formula  space group  functional  result
TaTiCa2O6  P21/m  r2SCAN+U  energy offset ΔE to the next same-spin valence band 0.00 eV
Tc2LiRb3O8  P-3m1  r²SCAN  energy offset ΔE to the next same-spin valence band 0.06 eV
SnCoCaO4  Imma  r2SCAN+U  energy offset ΔE to the next same-spin valence band 0.00 eV
PaRb2Sb2S6  C2/m  r2SCAN+rVV10  energy offset ΔE to the next same-spin valence band 1.22 eV; magnitude of the VBM offset between spin channels 1.29 eV